Calculated properties

[r2SCAN] baddeleyite (O₂Zr), H at an interstitial site complexed with Hf substituting for Zr, net charge -1 e (remark: such values missed their lab check): initial-state chemical shift of the oxygen 1s binding energy for one atom 3.1 Å from the centre of the defect, referenced to the perfect lattice = -0.23 eV, initial-state chemical shift of the oxygen 1s binding energy for one atom 3.2 Å from the centre of the defect, referenced to the perfect lattice = -0.24 eV, initial-state chemical shift of the oxygen 1s binding energy for one atom 3.4 Å from the centre of the defect, referenced to the perfect lattice = -0.18 eV, initial-state chemical shift of the oxygen 1s binding energy for one atom 3.6 Å from the centre of the defect, referenced to the perfect lattice = -0.32 eV, O 1s ΔBE (initial state, defective minus perfect crystal, 2-atom average at 4.1 Å from the defect center) = -0.27 eV
[r2SCAN] monoclinic HfO2 [P21/c], La on Hf's site next to Nb on Hf's site, charge 0 (remark: such values missed their lab check): initial-state chemical shift of the oxygen 1s binding energy for one atom 0.7 Å from the centre of the defect, referenced to the perfect lattice = 0.44 eV, initial-state chemical shift of the oxygen 1s binding energy for one atom 2.4 Å from the centre of the defect, referenced to the perfect lattice = 0.31 eV, O 1s ΔBE (initial state, defective minus perfect crystal, 2-atom average at 2.5 Å from the defect center) = -0.29 eV, initial-state chemical shift of the oxygen 1s binding energy for one atom 2.8 Å from the centre of the defect, referenced to the perfect lattice = 0.11 eV, initial-state chemical shift of the oxygen 1s binding energy for one atom 2.9 Å from the centre of the defect, referenced to the perfect lattice = 0.65 eV, initial-state O 1s BE shift vs. pristine bulk (one atom at 3.0 Å from the defect center, lower-valued of 2 distinct environments there) = -0.15 eV
[r2SCAN] periclase (MgO), Ti substituting for Mg complexed with B substituting for Mg, net charge +3 e (remark: such values missed their lab check): O 1s ΔBE (initial state, defective minus perfect crystal, 2-atom average at 1.6 Å from the defect center) = 1.84 eV, initial-state chemical shift of the oxygen 1s binding energy for one atom 1.9 Å from the centre of the defect, referenced to the perfect lattice = 2.89 eV, initial-state chemical shift of the oxygen 1s binding energy for one atom 2.5 Å from the centre of the defect, referenced to the perfect lattice = 2.02 eV, initial-state O 1s BE shift vs. pristine bulk (one atom at 2.7 Å from the defect center, lower-valued of 2 distinct environments there) = 0.25 eV, O 1s BE(defective) − BE(pristine), initial state only, 2-atom mean for the higher-valued of 2 kinds of site at 2.7 Å from the defect centre = 2.84 eV, initial-state chemical shift of the oxygen 1s binding energy for one atom 2.9 Å from the centre of the defect, referenced to the perfect lattice = 1.99 eV
[r2SCAN] HfSiO4 [I41/amd], Al on Si's site next to P on Si's site, charge 0 (remark: such values missed their lab check): initial-state chemical shift of the oxygen 1s binding energy for one atom 1.8 Å from the centre of the defect, referenced to the perfect lattice = 0.95 eV, initial-state chemical shift of the oxygen 1s binding energy for one atom 1.9 Å from the centre of the defect, referenced to the perfect lattice = -0.76 eV, O 1s ΔBE (initial state, defective minus perfect crystal, 2-atom average at 2.0 Å from the defect center) = 0.96 eV, O 1s ΔBE (initial state, defective minus perfect crystal, 2-atom average at 2.1 Å from the defect center) = -0.80 eV, initial-state chemical shift of the oxygen 1s binding energy for one atom 3.3 Å from the centre of the defect, referenced to the perfect lattice = 0.99 eV, initial-state chemical shift of the oxygen 1s binding energy for one atom 3.5 Å from the centre of the defect, referenced to the perfect lattice = -0.83 eV
[r2SCAN] alpha-Al₂O₃, La substituting for Al complexed with Hf substituting for Al, net charge +1 e (remark: such values missed their lab check): O 1s ΔBE (initial state, defective minus perfect crystal, 3-atom average at 1.6 Å from the defect center) = 0.37 eV, O 1s ΔBE (initial state, defective minus perfect crystal, 3-atom average at 2.8 Å from the defect center) = -0.02 eV, O 1s ΔBE (initial state, defective minus perfect crystal, 3-atom average at 3.1 Å from the defect center) = 0.68 eV, O 1s ΔBE (initial state, defective minus perfect crystal, 3-atom average at 4.2 Å from the defect center) = 0.63 eV, O 1s ΔBE (initial state, defective minus perfect crystal, 2-atom average at 5.7 Å from the defect center) = 0.48 eV